Calculated properties

Task: estimate the optB88-vdW result for IrNi2Pd3 (Amm2) (remark: doubtful: it includes the strain energy of another functional's geometry).
Answer: IrNi5–IrPd5 mixing energy (Amm2 endmembers as reference) 31.61 meV/atom